Computed values

At the DFT-HSE06 level, Na at an interstitial site (Na_i) in alpha-Bi2Te3 (remark: a lower state may be missing; this method missed its lab check) shows a most positive stable charge of 1 e and a q_min (lowest stable charge state) of 0.00 e.
According to r2SCAN ΔSCF on r2SCAN+rVV10 geometries, a Pt atom (bonded to 4 C, and to 2 Ru and Al of the surface) of intact adsorbed Pt(MeCp)Me3 on clean (110) surface of RuAl (areal coverage of 1.00 per square nanometer) (remark: not checked against measurements; partly dissociated, with a bond stretched by over 18%; at best metastable, as a reacted form is lower; less sure for a transition metal in a compound) has a core-level Pt 4f7/2 binding-energy shift (relative to Pt bonded to 8 C in gaseous Pt(MeCp)Me3, after adding the adsorbate-free surface's work function) of -1.83 eV, an initial-state part of the Pt 4f7/2 shift (relative to Pt bonded to 8 C in gaseous Pt(MeCp)Me3, after adding the adsorbate-free surface's work function) of 1.04 eV and a final-state (screening) part of the Pt 4f7/2 shift (relative to Pt bonded to 8 C in gaseous Pt(MeCp)Me3, after adding the adsorbate-free surface's work function) of -2.87 eV.
According to r2SCAN+rVV10//rev-vdW-DF2, the reaction Ru(acac)2(CO)2* + H* → Ru(acac)(CO)2* + Hacac* on Ru(10-15) precovered with 8.9 H per nm² (1.69 nm² cell, Hacac: acetylacetone (enol), acac: acetylacetonate) (remark: the same calculation in rev-vdW-DF2 missed its lab check on clean surfaces' barriers; the clean surface was searched harder than the layer; DFT didn't follow the whole path; it binds differently on the clean surface; the clean surface's cell may differ in width; the clean surface's value is doubtful) has a TS energy shift, covered minus clean surface, gas-referenced of 1.56 eV.
According to DFT-r2SCAN, a Ga atom (bonded to 5 O; 3.47 Å from the defect) at an O vacancy with one H 2.9 Å away (charge -1; as H on metal; the missing O was bonded to 3 Ga; the metals nearest to the vacant site are Ga at 1.5 Å, Ga at 1.6 Å, Ga at 2.1 Å, Ga at 3.1 Å and Ga at 3.5 Å) in amorphous Ga-Zn oxide (Ga:Zn = 5:1) (remark: such values missed their lab check; a learned potential made the glass; metals trap two of the electrons) has a C_Q (e²qQ/h) of ⁷¹Ga of 21.4 MHz and an EFG tensor asymmetry of 0.14.
At the DFT-r2SCAN level, an Ir atom inserted into amorphous GeSe (charge state -1, averaged over the lowest-energy site in each cell) (remark: a learned potential made the glass) shows a QTAIM charge of Ir of -0.34 e and a total magnetisation of 0.0 Bohr magnetons.
At the rev-vdW-DF2 level, solid Cr(C8H12BN)(CO)3 (C8H12BN has SMILES C1=CB2CCCCN2C=C1) (P21/c phase, molecular solid, 4 formula units in each primitive cell) (remark: this method missed its lab check on differences between like compounds; melting and decomposition are ignored; this method overstates metal-organics' vapor pressures, on average over tenfold; this functional's sublimation energies depend on the pseudopotentials) shows a log10(p_vap/Pa) at 25 °C of -3.2, a log10(p_vap/Pa) at 100 °C of 0.7, a log10(p_vap/Pa) at 150 °C of 2.5, a log10(p_vap/Pa) at 200 °C of 3.9 and a temperature giving 1 Torr saturation vapor pressure over the solid of 412 K.
According to rev-vdW-DF2, c-CCHCHCHCCHCHCH/Rh(100) has a nearest-neighbour C_ads–Rh_surf distance of 2.02 angstrom and a longest C-C bond length in the adsorbate of 1.48 angstrom.
At the r2SCAN+rVV10//rev-vdW-DF2 level, surface dissociation of adsorbed N2 to 2 adsorbed N atoms on the aluminum-terminated (100) facet of NiAl (remark: the same calculation in rev-vdW-DF2 missed its lab check) shows an E_TS − E_IS, with the adsorbed reactant as initial state of 0.96 eV and a transition-state energy referenced to the vapour-phase reactant of -0.13 eV.
At the optB88-vdW//rev-vdW-DF2 level, cyclo[C(CHCH3)CHCHCHCH] on NiSi(010), terminated by both Ni and Si, axes b < a < c (remark: the same calculation in rev-vdW-DF2 missed its lab check) shows a ΔE_ads (negative for stable adsorption) of -3.01 eV and an energy of formation from CH4(g) and H2(g) of 5.20 eV.
According to transition-state theory on r2SCAN+rVV10, the etch step (*O)3SiF + HBr(g) → (*O)2SiBrF + *OH (HBr breaking the Si-O back bond) on OH-functionalized amorphous SiO2 at 4.1 OH/nm² (at the Si atom initially bonded to one F (1.58 Å) and three O (1.60, 1.61, 1.63 Å), 1.63 Å bond cleaved, 1.45 nm² surface cell) (remark: this method missed its lab check on barriers; one patch of a glass that a learned potential made; one site of one small amorphous model; the reference surface relaxed to a lower form; the surface is metastable, as it has a lower form) has a log10 of the forward rate per vacant site (s⁻¹) from the gas at a reactant partial pressure of 1 Torr and 25 °C of -16.3, a log10 of the forward rate per vacant site (s⁻¹) from the gas at a reactant partial pressure of 1 Torr and 250 °C of -8.3, a log10 of the forward rate per vacant site (s⁻¹) from the gas at a reactant partial pressure of 1 Torr and 600 °C of -3.9, a log10(k/s⁻¹) for barrier crossing from the adsorbed state at 25 °C of -11.3, a log10(k/s⁻¹) for barrier crossing from the adsorbed state at 250 °C of -1.5 and a log10(k/s⁻¹) for barrier crossing from the adsorbed state at 600 °C of 3.7.
At the r2SCAN-D4//ωB97X-D3(BJ) level, the protonolysis reaction SiH2ClOCH3(g) + CH3OH(g) → SiH2(OCH3)2(g) + HCl(g) (remark: the same calculation in ωB97M-V missed its lab check on activation energies; part of the path wasn't followed, so the barrier may be higher) shows an enthalpy of activation at 298 K (singlet pathway, from separated reactants) of 37.6 kJ/mol.
At the r2SCAN ΔSCF on HSE06 geometries level, an N atom (bonded to 2 Si at 1.63 to 1.65 Å with an angle of 133°; 2.9 Å from the defect's centre; 0.3 Å into the amorphous Si3N4 from the interface) at interstitial H (charge +1; 2.2 Å into the Si from the interface) in a stack of Si3N4 layer on the (001) surface of silicon (remark: atoms' shifts narrowly missed their lab check; one small model of the interface) shows a defect-induced shift in the N 1s binding energy of the same atom of 0.76 eV.
At the r2SCAN on r2SCAN+rVV10 geometries level, a wurtzite ZnO (0001) slab model (space group P63mc, 7 cation layers, no substrate) (adsorption of OH⁻ at the positive polar face and H⁺ at the opposite face, each at an areal density of 2 per 36 Å², 2×2 cell) (remark: not checked against measurements) shows a surface energy (mean of both faces, relative to the crystal and free H2O at 0 K) of 0.49 J m-2, an E_rel (refs. bulk P63mc WZ and free H2O, 0 K) of 78.9 meV per cation and a ΔE per surface charge pair added by H2O uptake, vs. the bare slab (negative if favorable) of -3.250 eV.
At the DFT-HSE06 level, a Sc–Sc defect pair (Sc_Hf–Sc_Hf) in monoclinic HfO2 (P21/c, No. 14) (ground-state structure at each charge state q) (remark: the pair may not be bound; its two charges lie on unlike sites or axes; not checked against measurements) shows a (0/2-) defect level above the top of the valence band of 1.26 eV, a pressure dependence of the (0/-2) level above E_V, d(E_T − E_V)/dP of 6 meV/GPa and a ∂(E_CBM − ε(0/-2))/∂P of -5 meV/GPa.
At the DFT-r2SCAN level, an O atom (bonded to 2 In and 2 Zn; 3.09 Å from the defect) at interstitial H (charge -1; as H on metal; nearest metals In at 1.8 Å, In at 1.9 Å, Zn at 2.7 Å, Zn at 3.4 Å and In at 3.4 Å) in non-crystalline In–Ga–Zn oxide with [In]:[Ga]:[Zn] = 5:1:3 (remark: such values missed their lab check; a learned potential made the glass; usually not the lowest form at this charge; includes a lasting rearrangement of the glass) shows a ¹⁷O NMR quadrupolar coupling parameter C_Q of 2.78 MHz and an EFG tensor asymmetry of 0.75.
At the DFT-r2SCAN level, vacancy-mediated migration of Cu in ZrSi2 (Cmcm, No. 63) (Si-site substitution with a V_Si partner, c < a < b setting) (remark: not checked against measurements; activation energies built on it missed their lab check) shows an E_m along [001] of 1.11 eV, an upper bound on the migration barrier within the (010) plane of 1.16 eV, an upper bound on the migration barrier for three-dimensional diffusion of 1.72 eV and an E_saddle,max (solute hops) − E_min (solute–vacancy pair) of 1.11 eV.